Task: estimate the SevenNet-0 (machine-learned potential) result for monoclinic AlFeI2Y2 (Cm) (remark: doubtful: it includes the strain energy of another functional's geometry).
Answer: energy of mixing from YAlI and YFeI in the P-3m1 structure 4.994 meV/atom